Calculated properties

rev-vdW-DF2 run on single Au adatom on α-cristobalite SiO2(101) with 4.9 F per nm², before reaction with the surface (remark: the same calculation in r2SCAN+rVV10 missed its lab check) finished: binding energy against the free atom (positive if bound) = 0.19 eV
transition-state theory on ωB97M-V//r2SCAN+rVV10 run on amorphous HfO2 surface with an OH density of 6.7 nm⁻², bis(ethylcyclopentadienyl)ruthenium adsorbed on a full inhibitor layer of ethanol (bound by EtOH + OH* → C2H5O* + H2O; 5.9 per nm²), A = 1.19 nm², P = 10 Pa (remark: not checked against measurements; one patch of a glass that a learned potential made; with estimated vibrations) finished: log10 of the equilibrium fractional coverage by the intact molecule, ignoring reactions (250 °C) = -6.4
r2SCAN run on melt-quenched amorphous InGaZnO4 (quench rate 270 K/ps), In atom (bonded to 5 O; 3.35 Å from the defect) (the lower in shift of 2 such) at an O vacancy holding one H (charge +1; as H on metal; the missing O was bonded to 1 In and 3 Zn; nearest metals Zn at 1.9 Å, Zn at 2.3 Å, In at 2.6 Å, Zn at 2.9 Å and Ga at 3.2 Å) (remark: not checked against measurements; a learned potential made the glass; includes a lasting rearrangement of the glass; without the cell's charged background, about 0.2 eV higher per unit of positive charge; with the core hole its sign may differ) finished: initial-state In 1s binding-energy shift (relative to its element's mean in the defect-free film) = -0.27 eV, initial-state In 1s binding-energy shift (relative to the same atom without the defect) = -0.16 eV
rev-vdW-DF2 run on a 5-atom Ag cluster on Si(100)-(2×1), with one H on each dimer atom, unreacted with the surface (remark: the same calculation in r2SCAN+rVV10 missed its lab check) finished: energy of the heaped or upright form less the flat-lying form = 0.07 eV
LAK on r2SCAN geometries run on amorphous phase of In-Ga-Zn-O with 2:1:1 cation stoichiometry, Ga atom (neighbours O at 1.88, 1.89, 1.99 and 2.23 Å; H at 1.64 Å; nearest metal Zn at 2.93 Å; 1.64 Å from the defect) at an O vacancy holding one H (charge -1; as H on metal; the missing O was bonded to 1 In, 1 Ga and 1 Zn; nearest metals In at 2.2 Å, In at 2.6 Å, Ga at 3.3 Å, Zn at 3.6 Å and Ga at 3.8 Å) (remark: such values missed their lab check; a learned potential made the glass; it may ionize in a larger cell; metals trap two of the electrons, and in HSE06 such forms are almost never as stable as charge +1; includes a lasting rearrangement of the glass) finished: quadrupole coupling C_Q of ⁷¹Ga = -25.7 MHz, field-gradient asymmetry η = 0.65
HSE06 run on O on an outer site of N in free-standing monolayer WSi2N4 (remark: one charge is never the lowest in HSE06 (negative U); such values missed their lab check) finished: transition level above valence band (+1/0) = 2.11 eV, transition level below conduction band (+1/0) = 0.52 eV, transition level relative to the vacuum level (+1/0) = -3.37 eV, transition level above valence band (0/-1) = 1.83 eV, transition level below conduction band (0/-1) = 0.81 eV, transition level relative to the vacuum level (0/-1) = -3.65 eV
r2SCAN run on c-indium sesquioxide, F in an interstitial position (F_{i}), charge state -1 (remark: such values missed their lab check) finished: initial-state O 1s binding-energy shift from the perfect crystal (mean over 3 atoms 2.4 Å from the defect's centre) = -0.77 eV, initial-state O 1s binding-energy shift from the perfect crystal (mean over 3 atoms 2.6 Å from the defect's centre) = -0.49 eV, initial-state O 1s binding-energy shift from the perfect crystal (mean over 3 atoms 3.5 Å from the defect's centre) = -0.31 eV
transition-state theory on optB88-vdW//r2SCAN+rVV10 run on bare Ru(10-10), reaction H2 → H* + H*, 0.92 nm² cell, gas at 10 Pa (remark: r2SCAN+rVV10 missed its lab check on barriers; assumes that the H is carried off; its electronic state is in doubt; no saddle was found; r2SCAN+rVV10's magnetism here may be an artefact; the adsorbed molecule has a nearly broken bond) finished: log10 of the net rate per site in s⁻¹, ignoring competing reactions (150 °C) = 5.3, log10 of the net rate per site in s⁻¹, ignoring competing reactions (250 °C) = 5.2, log10 of the net rate per site in s⁻¹, ignoring competing reactions (350 °C) = 5.2, log10 of the net rate per site in s⁻¹, ignoring competing reactions (450 °C) = 5.1
HSE06 on r2SCAN geometries run on amorphous phase of In-Ga-Zn-O with 2:1:3 cation stoichiometry, O atom (bonded to 1 In, 1 Ga and 1 Zn; 3.29 Å from the defect) at an O vacancy (charge 0; the missing O was bonded to 2 In, 1 Ga and 1 Zn; nearest metals Ga at 1.7 Å, In at 2.1 Å, In at 2.4 Å, Zn at 2.7 Å and Zn at 2.9 Å) (remark: such values missed their lab check; a learned potential made the glass; it may ionize in a larger cell; the sign means little, as η is near 1) finished: quadrupole coupling C_Q of ¹⁷O = -4.07 MHz
HSE06-D3(BJ)//r2SCAN+rVV10 run on NH2/NH-terminated amorphous Si3N4 (4.3 NH2/nm², 4.3 NH/nm²), MoCl5 adsorbed on a full inhibitor layer of pinacolborane (bound by HBpin + H* → BC6H12O2* + H2; 1.7 per nm²), 1.16 nm² supercell (remark: not checked against measurements; its electronic state is in doubt; one patch of a glass that a learned potential made; the slab has a lower form) finished: molecular adsorption energy (negative if bound) = -0.78 eV
vdW-DF2 run on (3-aminopropyl)triethoxysilane adsorbed on bare β-Mo2N(001), molecular adsorbate, areal density 0.69 nm⁻² (remark: the same calculation in r2SCAN+rVV10 missed its lab check; the surface is metastable, as it has a lower form) finished: adsorption energy (negative if bound) = -2.13 eV
ωB97X-D3(BJ) run on product complex of the gas-phase silylation Ir(EtCp)(cod) + SiH4 → Ir(SiH3)(cod) + EtCpH, singlet; EtCpH: 1-ethylcyclopentadiene, cod: 1,5-cyclooctadiene finished: entropy at 298 K and 1 bar relative to the separated reactants = -165.6 J/(mol K), total Hirshfeld charge on the first reactant's atoms = 0.12 e
PBE0-D3(BJ)//ωB97X-D3(BJ) run on gas-phase ion-pair formation e⁻ + ZnH(SiMe3) → ZnH⁻ + SiMe3⁺ + e⁻ (remark: not checked against measurements) finished: thermochemical threshold energy at 0 K = 8.23 eV
dielectric-dependent range-separated hybrid r2SCAN run on oxygen occupying one selenium site in a single layer of 2H-WSe2 in vacuum with both in-plane lattice constants expanded by 4% finished: most stable charge with Fermi level in mid gap = 0.00 e, only stable charge = 0.00 e
r2SCAN on r2SCAN+rVV10 geometries run on bare TiN(100) surface, surface Ti atom (bonded to 5 N, and to F of the adsorbate; 0.1 Å above the adsorbate-free surface's top heavy atom; one of 2 alike) beside reacted octafluorocyclobutane (split into C4F6 (on Ti) and 2 × F (on Ti)), surface concentration Γ = 0.86 nm⁻² (remark: other products may be lower) finished: Bader charge of Ti (ground state) = 2.03 e, Bader charge of Ti (with the core hole, counting its charge) = 1.67 e
ωB97M-V//ωB97X-D3(BJ) run on gaseous W(SiMe3)F5, name: pentafluoro(trimethylsilyl)tungsten finished: change in the cation's energy on relaxing from the neutral's geometry (the cation is rearranged) = -3.01 eV, change in the anion's energy on relaxing from the neutral's geometry = -0.67 eV